First-principles data

Calculations on a (10-11) slab of Fe6YSi6 in No. 191 (11.1 Å thick film) with DFT-r2SCAN yield a net magnetic moment μ of 1.00 μB/atom.